DFT results

B-tantala [C2/c], Na_Ta defect, 1 in every 8 substituted; r²SCAN+D3(BJ)-ATM; substitution energy: 13.39 eV
V6IrNi [Pm-3], Co_Ir defect, 1 in every 4 substituted; PBEsol; substitution energy: 1.12 eV
Mg5Pt6Al [Immm], Au_Pt defect (13-fold site), 1 in every 12 substituted; rMS-RPBEl (remark: doubtful: it includes the strain energy of another functional's geometry); substitution energy: 0.68 eV
CrMn3S6 [R-3], Pb substituting for Mn (site 2 of 2), 1 in 9; HSE06; substitution energy: 2.00 eV